Calculated properties

4H-SiC, doped with 10^17.5 cm⁻³ Al, grown at 1950 °C with anion share 1 and 10^−1 bar of hydrogen | VASP (PBEsol) (remark: hydrogen from H2 or its compound with the anion, whichever gives it the lower chemical potential) | log10 of the free hole concentration p in cm⁻³: 17.09 | log₁₀(compensating charge density/cm⁻³): 14.11 | supersaturation of the dopant: -1.80 eV
900 °C-grown Ge with 10^20.6/cm³ Ga doping | Our DFT code (r2SCAN) | log10 of the free hole concentration p in cm⁻³: 20.60 | common logarithm of the solubility per cubic centimeter: 20.94
10^17.5 cm⁻³ P-doped ZnTe from growth at 320 °C and anion share 0 | VASP (PBEsol with hybrid band edges) | log10 of the free hole concentration p in cm⁻³: 17.42 | log₁₀(compensating charge density/cm⁻³): 15.08 | common logarithm of the solubility per cubic centimeter: 16.90 | supersaturation of the dopant: 0.139 eV